Computed values

With DD-PBE0 on HSE06 geometries, we obtain for a substitutional aluminum impurity at the gallium site adjacent to a gallium-site vacancy (Al_Ga–V_Ga) in GaN (charge -1, spin 1, about C1 symmetry, nucleus: N with 3 Ga at 1.92 to 1.93 Å, with the most spin, mean of 2 alike) a ¹⁴N isotropic hyperfine coupling constant of 17.0 MHz, a nitrogen-14 anisotropic hyperfine parameter (A∥ − a)/2 of 18.5 MHz, a ¹⁴N nuclear quadrupole coupling constant of 3.82 MHz and a site spin magnetisation (Voronoi-cell integration) of 0.802 electrons.
With HSE06, we obtain for a substitutional magnesium impurity at the silicon site adjacent to a substitutional oxygen impurity at the nitrogen site (Mg_Si–O_N) in beta-Si3N4 (charge 0, spin 1/2, on the N site with 3 Si at a mean 1.74 Å, about C1 symmetry, nucleus: N with 3 Si at 1.74 to 1.76 Å, 2.79 Å from the atom with the most spin) a ¹⁴N isotropic hyperfine coupling constant of 7.00 MHz, a nitrogen-14 anisotropic hyperfine parameter (A∥ − a)/2 of 4.57 MHz, a ¹⁴N nuclear quadrupole coupling constant of -1.56 MHz, an EFG asymmetry (V_xx − V_yy)/V_zz of 0.17, a site spin magnetisation (Voronoi-cell integration) of 0.079 electrons and a site-projected net spin of s character (PAW sphere) of 0.003 electrons.
Calculations on an aluminum-site vacancy (V_Al) in AlN (charge 0, spin 3/2, about C3v symmetry, nucleus: N with 4 Al at 1.88 to 1.90 Å, 2.94 Å from the atom with the most spin, mean of 6 alike) with DD-PBE0 on HSE06 geometries yield a ¹⁴N isotropic hyperfine coupling constant of 0.84 MHz, a nitrogen-14 anisotropic hyperfine parameter (A∥ − a)/2 of 0.61 MHz, a ¹⁴N nuclear quadrupole coupling constant of 0.06 MHz and a site spin magnetisation (Voronoi-cell integration) of 0.030 electrons.